{"formula": "ZrGe", "sg": "Cmcm", "case": "element: Ge", "xc": "PBEsol, harmonic", "PBEsol frequency of the lowest zone-center optical mode (imaginary given as negative) [cm-1]": 101, "highest Γ-point phonon frequency without LO-TO splitting (PBEsol) [cm-1]": 255, "PBEsol-calculated frequency of the lowest-lying cell-doubling phonon (negative for an unstable mode) [cm-1]": 73, "PBEsol frequency of the most unstable phonon mode (negative, or 0 if no mode is unstable) [cm-1]": 0, "upper edge of the PBEsol phonon spectrum [cm-1]": 265, "average phonon frequency (PBEsol) [cm-1]": 180}
{"formula": "AgSbP14", "sg": "Pnma", "xc": "DFT-r2SCAN", "heat of formation [eV/atom]": -0.04}
{"formula": "NbNaBr3Cl5", "sg": "P1", "xc": "r2SCAN+rVV10", "εs": 12.8}
{"formula": "Re3B4C", "sg": "P-6m2", "xc": "DFT-r2SCAN", "cell volume per atom [Å^3/atom]": 9.3}